Calculated properties

| formula | symmetry | functional | volume [Å³/atom] |
|---|---|---|---|
| CoFePt | Imm2, no. 44 | GGA-PBEsol | 12.4 |